* (110) TaTc$_{24}$Ge$_{4}$ surface in I-43m: r2SCAN surface energy 2.5 J/m²
* arsenic triselenide in P2$_{1}$/m: r2SCAN+rVV10 bulk modulus 29 GPa; vs lab value: As2Se3 (amorphous): bulk modulus = 14 GPa (adiabatic)
* La2YAlO6 in Cmc21: r2SCAN+rVV10 formation energy -3.7 eV per atom
* LaNi$_{2}$Si$_{2}$ in I4/mmm: r2SCAN formation energy -0.8 eV per atom
* SrPtO3 in R-3: HSE06 calculated least direct gap 3.07 eV
* MgIn$_{4}$Sn$_{2}$Te$_{5}$I$_{4}$ in P3m1: r2SCAN+rVV10 formation energy -0.6 eV per atom
* Sc3O4F in C2/m: r2SCAN shear modulus 56 GPa, Young's modulus 149 GPa
* KPt$_{3}$In in P6$_{3}$/mmc: r2SCAN formation energy -0.2 eV per atom